Task: estimate the PBEsol+D3(BJ) result for KGaGeSe3S (P1).
Answer: formation energy -0.69 eV per atom

Q: What does MGGAC give for HgZn3S2Se2 (Pm)?
A: The calculated band gap is 1.91 eV.

Task: estimate the GGA-PBEsol result for In2SeS (R3m) (constrained to the Y2SeS lattice) (remark: without LO-TO splitting).
Answer: highest zone-center phonon frequency 193 cm⁻¹

Q: What does r2SCAN+rVV10 give for LaPt2Ag3 (P6/mmm)?
A: The formation energy is -0.46 eV per atom.